Computed values

## wet-etch step in which HF in water breaks the Al-As bond of the AlAs cluster model Al(OH)₂(H₂O)-AsH₂, 3 further explicit waters, etchant at 1 mol/L, an alternative to the lowest path found, direct path with no adduct
PBE0-D3(BJ)/SMD//B3LYP-D4 results
remark: this method missed its lab check; the metal has fewer neighbors than in many solids, so may react far more easily than its film; the metal may hold too few waters; ωB97M-V's barriers on metals are below measured ones
Gibbs free energy barrier at 25 °C (largest rise from the reactants or any preceding minimum): 39.9 kJ mol⁻¹

## amorphous In-Ga-Zn oxide (In:Ga:Zn = 10:1:1), H atom (neighbours In at 1.76 Å (which has 4 O), In at 2.25 Å (3 O); nearest O at 2.38 and 2.63 Å) at an O vacancy with one H 2.3 Å away (charge -1; as H on metal; the missing O was bonded to 3 In; the metals nearest to the vacant site are In at 1.5 Å, In at 1.9 Å, In at 2.3 Å, In at 3.1 Å and In at 3.5 Å)
r2SCAN meta-GGA results
remark: such values missed their lab check, which had only other elements; a learned potential made the glass; it may ionize in a larger cell; metals trap two of the electrons, and in HSE06 such forms are almost never as stable as charge +1
C_Q(²H): 0.049 MHz
quadrupolar asymmetry: 0.19

## SiO2 on Si3N4, N dangling bond (backed by two Si) (charge +1; spin moment 2 μB; 4.5 Å into the amorphous Si3N4 from the interface; nearest its centre are N at 0.0 Å, Si at 1.7 Å and Si at 1.7 Å) in a stack
PBEsol on HSE06 geometries results
remark: atoms' shifts narrowly missed their lab check; one small model of the interface; its carriers may lie in a trap of the stack's own; this charge may be bound only by the small cell
initial-state N 1s core-electron binding energy shift (ΔCEBE) induced by the defect on one atom lying 2.9 Å from its centre, the 2nd of 3 classes at that radius from highest to lowest value: 0.38 eV
initial-state N 1s BE shift due to the defect for the atom with the highest of 3 distinct values 2.9 Å from its center: 0.48 eV
defect-induced initial-state ΔE_B(Si 2p) for one atom at a distance of 3.0 Å from the defect center: 0.73 eV
defect-induced initial-state ΔE_B(Si 2p) for one atom at a distance of 3.1 Å from the defect center: 0.29 eV
initial-state N 1s BE shift due to the defect for the atom with the lower of 2 distinct values 3.1 Å from its center: 0.40 eV
initial-state N 1s core-level shift (CLS) in binding energy due to the defect for a single atom at 3.1 Å from its centre (higher in value of 2 inequivalent sites there): 0.47 eV

## InAlP₂ in P4̄m2, Si_P
DD-RSH-CAM results
remark: this method missed its lab check on levels
ZPL (e⁻ capture at q = 0): 1.63 eV
relaxation energy for electron capture in charge state 0: 0.29 eV
average phonon energy ⟨ħω⟩ for electron trapping at a defect of charge 0: 33 meV
lower bound on the HR factor for electron capture at charge 0: 8.8
classical activation energy for non-radiative electron capture by a centre of charge 0: 1.56 eV
emission peak energy for radiative electron capture in charge state 0: 1.35 eV

## encounter complex in the gas-phase protolytic reaction of AlF₂I with HI yielding AlFI₂ and HF, singlet
ωB97X-D3(BJ) results
entropy relative to the separated reactants at 298 K and 1 bar: -122.7 J/(mol K)
sum of Hirshfeld charges on the atoms of the first reactant: -0.31 e

## the reaction MoF6* → MoF5* + F* on Mo(110) precovered with 3.6 CH3 per nm², 1.12 nm² cell
harmonic transition-state theory on rev-vdW-DF2 results
remark: this method missed its lab check on clean surfaces' barriers; any barrier to entering the layer is left out; the saddle is mainly another motion than the bond's breaking; may be too fast, as any rise to the separated fragments isn't counted; further bonds break past the saddle
decadic logarithm of the reactive sticking coefficient at 300 °C in the absence of blocking by the layer: 0.0

## amorphous In-Zn-O with In:Zn = 1:1, O atom (bonded to 3 In and 2 Zn; to 3 In without the defect; 3.49 Å from the defect) at an O vacancy with one H 4.1 Å away (charge -1; as H on metal; the missing O was bonded to 2 In and 2 Zn; the metals nearest to the vacant site are Zn at 1.6 Å, In at 1.8 Å, In at 2.5 Å, In at 3.1 Å and Zn at 3.3 Å)
HSE06 on r2SCAN geometries results
remark: such values missed their lab check; a learned potential made the glass; metals trap two of the electrons, and in HSE06 such forms are almost never as stable as charge +1
¹⁷O QCC (C_Q): -0.55 MHz

## reaction Si₃H₈* → SiH₃SiH₂SiH₂* + H* on Ru/Si-terminated CsCl-type RuSi(110) precovered with 7.2 Cl per nm², 0.97 nm² cell
harmonic transition-state theory on RPBE//rev-vdW-DF2 results
remark: the surface itself rearranges; the layer rearranges into a higher form than its reference, and a lower one may exist; it may split as it lands; the barrier may be too high, as the path starts above the reactants' lowest state; the saddle has no imaginary mode on a rigid slab; the saddle is mainly another motion than the bond's breaking
decadic logarithm of the forward rate coefficient in s⁻¹ at 200 °C: -2.4
decadic logarithm of the forward rate coefficient in s⁻¹ at 300 °C: 0.2
decadic logarithm of the forward rate coefficient in s⁻¹ at 400 °C: 2.0

## amorphous In-Ga oxide (In:Ga = 3:1), In atom (neighbours O at 2.01, 2.12, 2.16 and 2.23 Å; H at 1.84 Å; nearest metal In at 3.29 Å; 1.84 Å from the defect) at an O vacancy holding two H (charge 0; as two H on metals; the missing O was bonded to 4 In; nearest metals In at 2.2 Å, In at 2.2 Å, In at 2.2 Å, In at 2.4 Å and In at 3.7 Å)
r2SCAN meta-GGA results
remark: not checked against measurements; a learned potential made the glass; with the core hole its sign may differ
In 1s binding energy shift without final-state effects, relative to the In average in the defect-free film: 0.27 eV
change in the atom's initial-state In 1s binding energy on introducing the defect: 0.16 eV

## Ge-O bond-breaking step in the wet etch of GeF₃-OSi(OH)₃ (cluster model of Ge silicate) by aqueous HF with H₃O⁺, 3 further explicit waters, etchant at 1 mol/L, its parts already together, associative path
PBE0-D3(BJ)/SMD//B3LYP-D4 results
remark: this method missed its lab check; the change with temperature is unreliable
log10(k_Eyring/s⁻¹) per bond at 80 °C with 1 mol/L pre-associated etchant: 7.1

## siloxane-terminated bare α-quartz SiO₂(0001), one impact of a neutral 25 eV Ne atom, incident along the normal, aimed at a point 0.1 Å from the highest Si atom, on a line that passes 1.57 Å from O at the top and 1.51 Å from O 0.1 Å below the top, slab at 0 K, depths below the host's highest atom, negative above it
r2SCAN molecular dynamics results
remark: one trajectory, not a mean
projectile depth position (t = 0.8 fs): -2.67 Å
projectile depth position (t = 5 fs): -2.02 Å
projectile depth position (t = 9.3 fs): -1.38 Å
projectile depth position (t = 14.5 fs): -0.67 Å
projectile depth position (t = 17.5 fs): -0.44 Å
projectile depth position (t = 27 fs): -0.74 Å

## amorphous Ga2O3, O atom (bonded to 3 Ga at 1.84 to 1.94 Å) (the 3rd highest in coupling of 3 such), defect-free, quenched sample 7
r2SCAN with semicore states results
remark: such values missed their lab check; a learned potential made the glass
¹⁷O QCC (C_Q): 4.47 MHz